DFT results

crystal	space group	functional	remark	result
Ba-Hg-Sn compound BaHgSn	P6_3/mmc	r2SCAN	metallic, and in good metals electrons carry most of the heat	bulk over shear modulus 1.47; longitudinal sound speed 3.07 km/s; transverse sound speed 1.83 km/s; mean sound speed 2.03 km/s; Debye temperature 186 K; minimum lattice thermal conductivity 0.36 W/(m K)
GdAtCl2	C2/m	HSE06	-	calculated band gap 3.84 eV